crystal, space group, functional, largest atomic moment [μB], magnetisation [T], size of the spin polarisation at Fermi level [%], lead of parallel spins over the best other order [meV per magnetic atom]
La2NiFeO6, P21/c, r2SCAN+U, 3.73, 0.59, 100, 13